DFT results

tetragonal LaGaAl$_{3}$ (I4mm), neutral La on the Al site (LaAl) (4-fold site), 45-atom cell; HISS; density of states within about 0.4 eV of the Fermi level 0.377 states/eV per atom
orthorhombic NbMo$_{5}$PtAg (Pmm2), neutral Mo on the Ag site (MoAg), 32-atom cell; HSE06; density of states within about 0.4 eV of the Fermi level 0.729 states/eV per atom
cubic Y$_{2}$Mo$_{2}$O$_{7}$ (Fd$\bar{3}$m), substitutional In impurity at the Mo site (InMo), 1 in 8; r2SCAN; density of states within about 0.4 eV of the Fermi level 0.215 states/eV per atom; spin polarisation near the Fermi level 99.98 %; net spin moment of the cell 13 μB; largest spin moment on one atom 1.366 μB
alpha-Ta2C (P-3m1); HISS; density of states within about 0.4 eV of the Fermi level 0.165 states/eV per atom
rhombohedral In$_{2}$Ga$_{2}$STe$_{3}$ (R3m), neutral Te on the In site (TeIn) (next to 3 S and 3 Te), 32-atom cell; LDA; density of states within about 0.4 eV of the Fermi level 0.401 states/eV per atom
hexagonal IrAl$_{3}$ (P6$_{3}$/mmc); r2SCAN; density of states within about 0.4 eV of the Fermi level 0.192 states/eV per atom
orthorhombic La$_{2}$PdCu$_{3}$Sn$_{4}$ (C222), substitutional Al impurity at the Sn site (AlSn) (site 2 of 3), 1 in 12; PBEsol; density of states within about 0.4 eV of the Fermi level 0.448 states/eV per atom
Heusler MnCo$_{2}$Ge, substitutional Al impurity at the Mn site (AlMn), 1 in 8; optB86b-vdW; density of states within about 0.4 eV of the Fermi level 0.411 states/eV per atom; net spin moment of the cell 36 μB; largest spin moment on one atom 3.008 μB
tetragonal Y$_{2}$IrPdC (P4/mmm); HSE12s; density of states within about 0.4 eV of the Fermi level 0.342 states/eV per atom
tetragonal Y$_{2}$SiS (I4$_{1}$/amd); vdW-DF; density of states within about 0.4 eV of the Fermi level 0.255 states/eV per atom
tetragonal Y$_{3}$Fe$_{2}$B$_{2}$N$_{3}$ (I4/mmm); SCAN+rVV10; density of states within about 0.4 eV of the Fermi level 0.253 states/eV per atom; spin polarisation near the Fermi level -2.59 %; largest spin moment on one atom 1.950 μB
trigonal Ti$_{5}$V$_{7}$ (P$\bar{3}$m1), substitutional Zr impurity at the Ti site (Zr$_{Ti}$) (next to 6 V), 1 in 15; r2SCAN; density of states within about 0.4 eV of the Fermi level 1.798 states/eV per atom
monoclinic TiMo$_{3}$S$_{5}$Se$_{3}$ (Cm), substitutional Sb impurity at the Mo site (SbMo) (site 3 of 3), 1 in 6; r2SCAN+D3(BJ); density of states within about 0.4 eV of the Fermi level 0.278 states/eV per atom
tetragonal CrPt$_{2}$Ni (P4/mmm), substitutional Co impurity at the Cr site (CoCr), 1 in 8; HSE06 (remark: doubtful: the cell isn't fully relaxed); density of states within about 0.4 eV of the Fermi level 0.444 states/eV per atom; spin polarisation near the Fermi level 17.92 %; net spin moment of the cell 36.84 μB; largest spin moment on one atom 3.513 μB
tetragonal MgSc$_{14}$Hf (P4/mmm), neutral Sc interstitial (Sc$_{i}$), 32-atom cell; r2SCAN+SOC; density of states within about 0.4 eV of the Fermi level 1.418 states/eV per atom
Ca2Pd3Bi (R-3m); vdW-DF-cx; density of states within about 0.4 eV of the Fermi level 0.452 states/eV per atom
D024 TiPt3 (P63/mmc); LDA (VWN); density of states within about 0.4 eV of the Fermi level 0.584 states/eV per atom
tetragonal BaIrPtGa$_{2}$ (P4/nmm), neutral Ga on the Ir site (GaIr), 30-atom cell; HSE06; density of states within about 0.4 eV of the Fermi level 0.395 states/eV per atom
cubic MgScCu$_{4}$ (F$\bar{4}$3m); BEEF-vdW; density of states within about 0.4 eV of the Fermi level 0.497 states/eV per atom
tetragonal VAgGa (P4/nmm); vdW-DF-cx; density of states within about 0.4 eV of the Fermi level 0.494 states/eV per atom
tetragonal TiPt$_{6}$Ga (P4/mmm); HLE17; density of states within about 0.4 eV of the Fermi level 0.524 states/eV per atom
AlB2-type MgB2 (P6/mmm), Zr substituting for Mg, 4.17% Zr; HSE06; density of states within about 0.4 eV of the Fermi level 0.175 states/eV per atom
orthorhombic Ag$_{4}$Al$_{3}$ (Immm); r2SCAN; density of states within about 0.4 eV of the Fermi level 0.252 states/eV per atom
WPd4 (R-3m); HSE06; density of states within about 0.4 eV of the Fermi level 0.790 states/eV per atom
cubic HfPdAgIn (F$\bar{4}$3m), substitutional Cd impurity at the In site (CdIn), 1 in 8; vdW-DF; density of states within about 0.4 eV of the Fermi level 0.436 states/eV per atom
filled skutterudite BaFe$_{4}$Sb$_{12}$, neutral Sb on the Fe site (SbFe), 34-atom cell; r2SCAN; density of states within about 0.4 eV of the Fermi level 0.266 states/eV per atom; spin polarisation near the Fermi level -18.35 %; net spin moment of the cell 1.061 μB; largest spin moment on one atom 0.562 μB
ZrNi3Zn2 (P-3m1); LDA; density of states within about 0.4 eV of the Fermi level 0.638 states/eV per atom
HfZrTa2Se8 (Cm), Nb substituting for Ta (site 2 of 2), 1 in 4; r2SCAN+rVV10; density of states within about 0.4 eV of the Fermi level 0.399 states/eV per atom
rhombohedral Hf$_{4}$Ti$_{4}$C$_{5}$ (R3m), substitutional Mo impurity at the Ti site (MoTi) (3-fold site), 25% Mo; PBEsol; density of states within about 0.4 eV of the Fermi level 0.364 states/eV per atom
monoclinic Sc$_{3}$SiTe$_{2}$ (C2/m), substitutional Zn impurity at the Si site (ZnSi), 1 in 6; r2SCAN; density of states within about 0.4 eV of the Fermi level 0.420 states/eV per atom
orthorhombic SnSi$_{5}$C$_{4}$Ge$_{2}$ (Pmm2), substitutional As impurity at the C site (AsC) (site 1 of 4), 1 in 16; SCAN+rVV10; density of states within about 0.4 eV of the Fermi level 0.105 states/eV per atom
trigonal Zr$_{6}$CuBi$_{2}$ (P31m), substitutional Sb impurity at the Bi site (SbBi), 1 in 6; r2SCAN; density of states within about 0.4 eV of the Fermi level 0.750 states/eV per atom